First-principles data

compound  system  functional  remark  zinc-67 quadrupolar coupling C_Q [MHz]
melt-quenched amorphous InGaZnO4 (quench rate 270 K/ps)  Zn atom (bonded to 4 O; to 5 O without the defect; 3.23 Å from the defect) at an O vacancy holding one H (charge +1; as H on metal; the missing O was bonded to 1 In, 1 Ga and 2 Zn; nearest metals Ga at 1.9 Å, Zn at 2.0 Å, In at 2.1 Å, Zn at 2.6 Å and Ga at 3.5 Å)  HSE06 on r2SCAN geometries  such values missed their lab check; a learned potential made the glass  25.6